Computed values

Crystal, Symmetry, System, experiment, Method, Remark, Result
stannite-type silver zinc tin sulfide, -, -0.75% biaxial strain in the (110) plane, "unstrained Ag2ZnSnS4 (pirquitasite, I-4): density = 4.822 g/cm³ (X-ray density, natural mineral); unstrained Ag2ZnSnS4 (pirquitasite, stannite type, I-42m): a = 5.786, c = 10.829 Å", PBEsol, -, lattice constant a 5.474 Å; lattice constant c 11.79 Å; density 4.963 g/cm³; mean distance to the nearest neighbour 2.384 Å; shortest distance from Zn to its first shell of neighbours 2.332 Å; longest distance from Zn to its first shell of neighbours 2.342 Å
As4Sn3, "P6_3/m, #176", -, -, PBEsol, -, volume 31.6 Å³/atom
RuPdGe2, P21, -, -, PBEsol, -, lattice constant a 4.837 Å; lattice constant b 4.867 Å; lattice constant c 4.901 Å; density 10.16 g/cm³; mean distance to the nearest neighbour 2.496 Å; β of the conventional cell 91.51 °
GaN7Sc6, "Immm, #71", -0.5% biaxial strain in the (001) plane, -, SevenNet-l3i5 (machine-learned potential), -, "energy relative to the unstrained cell 0.752 meV/atom; mean in-plane stress, positive in tension -2.141 GPa"
trigonal Te, P3121, +1.5% biaxial strain in the (0001) plane, "unstrained Te (hexagonal (trigonal symmetry), P3121): density = 6.24 g/cm³ (298 K); unstrained Te (selenium type, hexagonal, P3121): a = 4.457, c = 5.929 Å", PBE+D3(BJ), -, lattice constant a 4.380 Å; lattice constant c 5.899 Å; density 6.487 g/cm³; mean distance to the nearest neighbour 2.909 Å; shortest distance from Te to its first shell of neighbours 2.909 Å; longest distance from Te to its first shell of neighbours 2.909 Å
HgMnSeTe, "P3m1, #156", -, -, MS2, not the ground state; doubtful: it includes the strain energy of another functional's geometry, energy of formation -0.25 eV/atom
CuGaSTe, "I2_12_12_1, #24", -0.8% biaxial strain in the (010) plane, -, PBE+D3(BJ), -, "energy relative to the unstrained cell 0.635 meV/atom; mean in-plane stress, positive in tension -0.571 GPa"
cadmium gallium selenide, "P1, #1", -, -, PET-OMat-S (machine-learned potential), -, energy of formation -0.59 eV/atom